Simulation summary

Task: estimate the GGA-PBEsol result for CaIr2Sr in Pmc21.
Answer: density of states within about 0.4 eV of the Fermi energy 0.571 states/eV per atom

Q: What does mBEEF give for IrSn4 in Ccce?
A: The enthalpy of formation is -0.20 eV atom⁻¹.

Task: estimate the BEEF-vdW result for CoRu3Sc2 in R-3m.
Answer: density of states within about 0.4 eV of the Fermi energy 1.054 states/eV per atom, electron spin polarization in an energy window around E_F -19.03 % and largest atomic spin magnetic moment 0.859 μB

Q: What does r²SCAN give for CoFe6MnNi2Pd2 in Pm (2/2 SL)?
A: The net spin moment is 2.02 μB/atom.

Task: estimate the PBEsol+D3 result for Mg2C in Fm-3m.
Answer: aggregate compressional wave velocity V_P 9.248 km/s, v_t (polycrystal) 5.850 km/s and Debye temperature Θ_D from the average sound velocity 807.7 K

Task: estimate the GGA-PBEsol result for Fe2NbNi4Ta in P4/mmm (1/1 SL).
Answer: net spin moment 0.20 μB/atom

Q: What does rev-vdW-DF2 give for ZrS2 in R-3m?
A: The atomic volume is 22.7 Å³ per atom.

Task: estimate the HSE result for CsH2RbTe2 in P21/m (2/2 SL).
Answer: average electron effective mass 0.37 m_0

Task: estimate the PET-OMat-S (machine-learned potential) result for BaSrMg2P2H2 in P3m1 (1 + 1 superlattice).
Answer: VRH shear modulus G 27.06 GPa, aggregate Young's modulus Y (VRH) 65.99 GPa, elastic modulus C11 101.3 GPa, elastic modulus C12 44.06 GPa, elastic modulus C13 23.60 GPa and elastic modulus C33 33.44 GPa

Task: estimate the GGA-PBEsol result for B2CrV in C2/m (4/4 SL).
Answer: density of states within about 0.4 eV of the Fermi energy 0.523 states/eV per atom

Q: What does MACE-MPA-0+D3(BJ) (machine-learned potential) give for BrCeCs2I5 in Cm?
A: The enthalpy of formation is -1.76 eV atom⁻¹.

Q: What does r²SCAN give for SnTi3 in Pmmn?
A: The density of states within about 0.4 eV of the Fermi energy is 1.035 states/eV per atom.